Simulation summary

Formula & Symmetry & System & Functional & Incompressibility [GPa] & experiment \\
\hline
rock-salt CaO & - & - & revPBE+D3(BJ) & 111 & bulk modulus 114.7 GPa (cubic) \\
InAl3O6 & Cm & - & MACE-MPA-0 (machine-learned potential) & 158 & - \\
orthorhombic ScLuTa2O8 & No. 44 & - & SevenNet-0 (machine-learned potential) & 184 & - \\
GaAl2PAs2 & Cm & - & GFN1-xTB (tight binding) & 65 & - \\
4H-Si & No. 194 & - & GFN1-xTB (tight binding) & 83 & Si (diamond, Fd-3m): bulk modulus 97.7 GPa (0 K) \\
monoclinic Hf3CN2 & No. 12 & - & PET-OMAD-S (machine-learned potential) & 252 & - \\
tetragonal Ag3Pd3Sb2 & No. 119 & - & MACE-MPA-0 (machine-learned potential) & 99 & - \\
hexagonal Ti3Co3SnSi2 & No. 189 & - & MACE-MPA-0 (machine-learned potential) & 161 & - \\
AuGaBi2 & P4/mmm & - & PET-OMAD-S (machine-learned potential) & 71 & - \\
Al4SnO8 & C2/m & - & SevenNet-0 (machine-learned potential) & 152 & - \\
InAlPSb & Pmm2 & on the lattice of InGaPSb & DFT (LDA) & 64 & - \\
trigonal BaMg2Bi2 & No. 164 & - & DFT-PBE & 32 & - \\
fcc Al & - & - & DFT-PBEsol & 83 & bulk modulus 75.5 GPa (293 K, 99.99% purity) \\
tetragonal In4P2AsSb & No. 111 & - & MACE-MPA-0+D3(BJ) (machine-learned potential) & 60 & - \\
Y2PN & P4/mmm & - & DFT (r2SCAN) & 112 & - \\
tetragonal Co2NiIn & No. 139 & - & SevenNet-0 (machine-learned potential) & 149 & - \\